Computed values

[rMS-RPBEl] Mg2HfAsO6 [R3]: volume per atom = 11.2 A^3/atom